DFT results

- WSeTe (space group P63mc), two-dimensional crystal, 3 layers: DFT (LDA) (remark: doubtful) electron affinity χ 3.6 eV